Computed values

formula  symmetry  case  theory  result
tetragonal spinel lithium zinc niobate  -  -  r²SCAN+rVV10  density ρ 4.99 g/cc; energy relative to competing phases 1 meV/atom; cohesive energy 5.57 eV atom⁻¹
B1 Pt6  C2/c, no. 15  -  r2SCAN meta-GGA  bulk modulus B<sub>0</sub> 248 GPa
VO(AsO<sub>4</sub>) (vanadyl arsenate)  P2<sub>1</sub>/c, no. 14  -  r²SCAN+rVV10 for the defects, against the other code's G0W0 band edges  p-type pinning energy E<sub>pin</sub>(p) − E<sub>VBM</sub>(G₀W₀) 2.00 eV; n-type Fermi-level limit below the G₀W₀ conduction band edge -0.49 eV
Hf1 O16 Ti7  Imm2, no. 44  spin polarisation off  r²SCANh  density ρ 5.02 g/cc